Calculated properties

Formula, System, Functional, Remark, Thermochemical threshold at 0 K [eV]
the gas-phase dissociative ionization e⁻ + Mo(tBu)Cl5 → MoCl5 + tBu⁺ + 2 e⁻, -, ωB97M-V//ωB97X-D3(BJ), not checked against measurements; the neutral has a lower form, 6.68
gas-phase dissociative electron attachment e⁻ + AuMe(NH3) → Au(NH3) + CH3⁻, -, B2GP-PLYP-D3(BJ)//ωB97X-D3(BJ), not checked against measurements, 3.41
electron ionization of gaseous Mo(CO)5(OH2) with neutral loss of Mo(CO)5 to leave H2O⁺ and 2 free electrons, -, B2GP-PLYP-D3(BJ)//ωB97X-D3(BJ), not checked against measurements, 13.31
Cl⁻ production by DEA to gas-phase MoHCl4 with MoHCl3 as the neutral fragment, -, B2GP-PLYP-D3(BJ)//ωB97X-D3(BJ), not checked against measurements, -1.11
gas-phase ion-pair dissociation e⁻ + WCl2(NH2) → WCl(NH2)⁺ + Cl⁻ + e⁻, -, CCSD(T)//ωB97X-D3(BJ), not checked against measurements, 8.34
"e + CuCl(OH2) → H2O + CuCl+ + 2e (dissociative ionization, gas phase)", -, CCSD(T)//ωB97X-D3(BJ), not checked against measurements, 11.43
the gas-phase dissociative electron attachment e⁻ + MeNHNH2 → CH3NHNH + H⁻, parent molecule: methylhydrazine, ωB97M-V//ωB97X-D3(BJ), not checked against measurements, 2.62
gas-phase dissociative electron attachment e⁻ + SnMe3(GeH3) → SnMe2(GeH3) + CH3⁻, -, r2SCAN-D4//ωB97X-D3(BJ), not checked against measurements, 2.75